DFT results

Crystal	System	Theory	Remark	Result
NH2/NH-terminated β-Si3N4(0001) with 6.0 NH2 nm⁻² and 6.0 NH nm⁻²	Cl atom (in Cl2HSi; bonded to Si; one of 2 alike) of the adsorbed product of the step N-H* + SiHCl3 → N-SiHCl2* + HCl, surface coverage 0.67 nm⁻²	r2SCAN on r2SCAN+rVV10 geometries	the product may have lower forms	Bader charge of Cl (ground state) -0.77 e; Bader charge of Cl (with the core hole, counting its charge) 0.01 e; adsorbate's gain of Bader electrons with the core hole (which overstates the charge transfer) 0.14
Ir(111)-(2×2) with 0.25 ML of O in fcc sites	Cl atom (in Cl2Si; bonded to Si) of reacted SiHCl3 (split into Cl2Si (on Ir and O), H (on O) and Cl (on Ir)), surface coverage 0.98 nm⁻²	r2SCAN on r2SCAN+rVV10 geometries	other products may be lower	Bader charge of Cl (ground state) -0.73 e; Bader charge of Cl (with the core hole, counting its charge) -0.03 e; adsorbate's gain of Bader electrons with the core hole (which overstates the charge transfer) 0.77
clean Ru(0001) surface	Cl atom (bonded to Mo, and to Ru of the surface; one of 2 alike) of intact adsorbed MoCl5, surface coverage 0.99 nm⁻²	r2SCAN on r2SCAN+rVV10 geometries	-	Bader charge of Cl (ground state) -0.48 e; Bader charge of Cl (with the core hole, counting its charge) -0.01 e; adsorbate's gain of Bader electrons with the core hole (which overstates the charge transfer) 0.70
clean monoclinic HfO2(001) surface	Cl atom (in Cl3Ti; bonded to Ti) of reacted TiCl4 (split into Cl3Ti (on Hf and O) and Cl (on Hf)), surface coverage 0.95 nm⁻²	r2SCAN on r2SCAN+rVV10 geometries	the surface is metastable, as it has a lower form; other products may be lower	Bader charge of Cl (ground state) -0.51 e; Bader charge of Cl (with the core hole, counting its charge) 0.13 e; adsorbate's gain of Bader electrons with the core hole (which overstates the charge transfer) 0.31
bare Mo(110)	Cl atom (in Cl3W; bonded to W, and to 3 Mo of the surface) of the adsorbed product of the step WCl4* → WCl3* + Cl* (earlier: WCl5 dissociates at its bond to Cl), coverage 0.89 per nm²	r2SCAN on r2SCAN+rVV10 geometries	the product may have lower forms	Bader charge of Cl (ground state) -0.66 e; Bader charge of Cl (with the core hole, counting its charge) -0.13 e; adsorbate's gain of Bader electrons with the core hole (which overstates the charge transfer) 0.65
a-InGaZnO4 (6.9 OH/nm²)	Cl atom (in Cl4Ta; bonded to Ta; accepting an H bond from O; one of 2 alike) of reacted TaCl5 (split into Cl4Ta (on In and O) and Cl (on Ga)), surface coverage 0.86 nm⁻²	r2SCAN on r2SCAN+rVV10 geometries	one small patch, and a learned potential made the glass; the surface is metastable, as it has a lower form; other products may be lower	Bader charge of Cl (ground state) -0.60 e; Bader charge of Cl (with the core hole, counting its charge) 0.07 e; adsorbate's gain of Bader electrons with the core hole (which overstates the charge transfer) 0.23; range of the initial-state Cl 2p3/2 shifts over the like atoms (highest less lowest) 0.12 eV
dehydrated a-SiO2 surface carrying free OH groups (1.4 per nm²) alongside strained, exposed Si atoms	Cl atom (in Cl3Hf; bonded to Hf; one of 3 alike) of the adsorbed product of the step O-H* + HfCl4 → O-HfCl3* + HCl, surface coverage 0.69 nm⁻²	r2SCAN on r2SCAN+rVV10 geometries	one small patch, and a learned potential made the glass; the surface is metastable, as it has a lower form; the product may have lower forms	Bader charge of Cl (ground state) -0.60 e; Bader charge of Cl (with the core hole, counting its charge) 0.13 e; adsorbate's gain of Bader electrons with the core hole (which overstates the charge transfer) 0.12; range of the initial-state Cl 2p3/2 shifts over the like atoms (highest less lowest) 0.10 eV
clean (100) surface of silicon with p(2×2) ordering of buckled dimers	Cl atom (bonded to Zr, and to Si of the surface; one of 2 alike) of intact adsorbed ZrCl4, surface coverage 0.85 nm⁻²	r2SCAN on r2SCAN+rVV10 geometries	partly dissociated, with a bond stretched by over 18%; at best metastable, as a reacted form is lower	Bader charge of Cl (ground state) -0.74 e; Bader charge of Cl (with the core hole, counting its charge) -0.06 e; adsorbate's gain of Bader electrons with the core hole (which overstates the charge transfer) 0.26; range of the initial-state Cl 2p3/2 shifts over the like atoms (highest less lowest) 0.05 eV
surface-hydroxylated (0001) α-Al2O3 (areal density of bridging OH = 15.3 nm⁻²)	Cl atom (in Cl5Si2; bonded to Si; accepting an H bond from O; Cl-Si 2.10 Å; one of 2 alike) of the adsorbed product of the step O-H* + Si2Cl6 → O-Si(SiCl3)Cl2* + HCl (SiCl3 = trichlorosilyl), surface coverage 0.73 nm⁻²	r2SCAN on r2SCAN+rVV10 geometries	the product may have lower forms	Bader charge of Cl (ground state) -0.75 e; Bader charge of Cl (with the core hole, counting its charge) -0.01 e; adsorbate's gain of Bader electrons with the core hole (which overstates the charge transfer) 0.11
clean Cu(111) surface	Cl atom (in Cl3MoO; bonded to Mo, and to Cu of the surface) of reacted MoOCl4 (split into Cl3MoO (on Cu) and Cl (on Cu)), surface coverage 1.14 nm⁻²	r2SCAN on r2SCAN+rVV10 geometries	other products may be lower	Bader charge of Cl (ground state) -0.52 e; Bader charge of Cl (with the core hole, counting its charge) -0.01 e; adsorbate's gain of Bader electrons with the core hole (which overstates the charge transfer) 0.70